- ordered W0.4Mo0.6 (C2/m, No. 12), (100) surface, 19.4 Å film: PBE density of states within about 0.2 eV of the Fermi level 0.679 states/eV per atom
- In3PAs2 (Imm2, No. 44), (100) surface, 8.5 Å film: PBEsol mean distance to the nearest neighbour 2.560 Å, distance between the film's outermost nuclei 7.013 Å, shortest distance between two atoms 2.519 Å